Simulation summary

amorphous Al2O3 with 7.2 OH per nm², surface O atom (bonded to 3 Al; accepting an H bond from O; 2.9 Å below the adsorbate-free surface's top heavy atom) beside intact adsorbed BCl3, coverage 0.90 per nm² by r2SCAN+rVV10 (remark: one small patch, and a learned potential made the glass; the surface is metastable, as it has a lower form; a bond of the surface opens) => shortest bond length O-Al 1.77 Å, longest bond length O-Al 1.91 Å, hydrogen-bond length from H to its acceptor (accepted from O) 1.74 Å